DFT results

Compound; Space group; System; Functional; Result; experimental value
Sm₄Cu₅P₇; I4̄2m, #121; (101) face; DFT (r2SCAN); surface energy σ 0.91 J/m^2; -
Ag₇CuCr₈Hf₈S₃₂; Fmm2, #42; -; DFT (r2SCAN); "elastic shear modulus 29 GPa; elastic modulus 79 GPa"; -
high-temperature BaSiO₃; -; carbon in an interstitial position (Cᵢ); DFT (r2SCAN); "relaxation volume of one C interstitial 20.3 Å³; change in the cell's net magnetic moment due to a single carbon interstitial 2 μ_B"; -
Tl₈HfTi₇W₈O₄₀F₈; Cm, #8; (010) face; DFT (r2SCAN); surface energy σ 0.63 J/m^2; -
Pd₆SnBi₂; I4mm, #107; -; DFT (r2SCAN); magnetization M 0.00 μ_B/atom; -
Ca26MgO27; Fm-3m; -; r2SCAN0; atomic volume 13.5 Å³ per atom; -
LaCu₃Al₂; Cmmm, #65; -; DFT (r2SCAN); atomic volume 16.9 Å³ per atom; -
Mg8Hg4Zn3BeS16; I-4m2; (116) surface; DFT (r2SCAN); surface energy σ 0.65 J/m^2; -
Ba₃Y₂F₁₂; P4/mbm, #127; -; DFT (r2SCAN); bulk elastic modulus 61 GPa; -
Ba₅CrN₅; C2/m, #12; -; DD-r2SCANH with spin-orbit coupling; difference between the lowest direct and fundamental band gaps (E_dir − E_g) in DD-r2SCANH 0.16 eV; -
Fe₃GaAl₂; P6₃/mmc, #194; -; DFT (r2SCAN); E_f -0.13 eV per atom; -
cubic BAs; F-43m; start: r²SCAN; GW (G0W0 from r2SCAN); calculated VBM–CBM gap 2.06 eV; band gap 1.82 eV (zincblende)
HfV₂Al₄; I4/mmm, #139; -; DFT (r2SCAN); "elastic shear modulus 99 GPa; elastic modulus 235 GPa"; -
L12 Pt₃Cu; Pm3̄m, #221; -; DFT (r2SCAN); magnetization M 0.00 μ_B/atom; -
Ca2Pd3Cu; R-3m; -; r2SCAN+rVV10; magnetization M 0.00 μ_B/atom; -
HgAu₂GeSeS₃; Cm, #8; -; hybrid DFT (HSE06); atomic volume 25.5 Å³ per atom; -
Fe₅Zn₃; Cmmm, #65; -; DFT (r2SCAN); "elongation of the equilibrium crystal habit 1.02; particle flatness (Wulff model) 1.03; percentage of total facet area from the dominant form in the equilibrium morphology 42 %; weighted surface energy of the Wulff shape 1.942 J/m^2; formation energy of a 5 nm nanoparticle 0.193 eV per atom; sphericity Ψ of the equilibrium particle shape 0.95"; -
YO; R3̄m, #166; -; DFT (r2SCAN); E_f -3.14 eV per atom; -
Co4Ni5; I4/mmm; (100) surface; DFT (r2SCAN); work function φ 4.58 eV; -
Y₂Si; Pnma, #62; (001) face; DFT (r2SCAN); work function φ 3.24 eV; -
V₂O₅; C2/m, #12; tin-on-vanadium substitution (Sn_V); r2SCAN+rVV10, against HSE06's band edges; "donor transition level below the conduction band minimum 1.31 eV; energy of the defect's acceptor level (E_VBM = 0) 1.82 eV; deepest defect energy level (above the VBM or below the CBM, whichever is closer) 1.56 eV; defect emission peak energy 0.88 eV; classical barrier for nonradiative carrier capture 0.22 eV"; -
FeCo₆Al₅; P3̄m1, #164; -; DFT (r2SCAN); E_f -0.47 eV per atom; -
Mg₅O₄(OH)₂; P3̄m1, #164; -; r2SCAN+rVV10; bulk elastic modulus 102 GPa; -
Na2MgSiO4; Pc; -; a calculation of effective masses (r2SCAN on HSE06's structure, without spin-orbit coupling); "m*_DOS,e 0.46 m_0; hole density-of-states effective mass 7.08 m_0; average effective mass of holes 7.05 m_0; minimum interband spacing to the next-higher band over near-edge electron states 2.84 eV; lightest principal electron mass 0.46 m_0; electron effective mass in the heaviest direction 0.47 m_0"; -
Ba₄P₃; Pbam, #55; -; r2SCAN+rVV10; calculated VBM–CBM gap 0.94 eV; -
Ba₂SrPd; Immm, #71; (013) face; DFT (r2SCAN); surface energy σ 0.39 J/m^2; -
Nd2Sn2O7; Fd-3m; -; DFT (r2SCAN); "volumetric mass density 7.08 g/cm^3; formation energy ΔE_cp relative to the most competing phases -123 meV per atom"; -
Ta₄NiAl; P4/mcc, #124; (112) face, non-spin-polarized; DFT (r2SCAN); work function φ 4.32 eV; -
YMgPd; P6̄2m, #189; -; DFT (r2SCAN); "volumetric mass density 5.61 g/cm^3; formation energy ΔE_cp relative to the most competing phases -18 meV per atom; energy of cohesion 4.00 eV per atom; total density of states (TDOS) at E_F 0.83 per eV per atom"; -
CdBeS₂; Pna2₁, #33; -; hybrid DFT (HSE06); "calculated smallest valence-to-conduction band separation at the same k-point 3.61 eV; volumetric mass density 4.04 g/cm^3; formation energy ΔE_cp relative to the most competing phases 39 meV per atom"; -
Ba7YO8; Fm-3m; -; r2SCAN+rVV10; calculated VBM–CBM gap 0.00 eV; -
Ag3Zn; Cmce; -; DFT (r2SCAN); atomic volume 16.5 Å³ per atom; -